{"compound": "Ru4Rh3Ni", "space_group": "P-6m2", "system": "(11-20) surface, 4.0 Å film", "method": "DFT (r2SCAN)", "surface energy σ [J/m^2]": 2.89}
{"compound": "In5As2Sb3", "space_group": "Cm", "system": "(010) surface, 9.0 Å film", "method": "SevenNet-l3i5 (machine-learned potential)", "surface energy σ [J/m^2]": 0.31}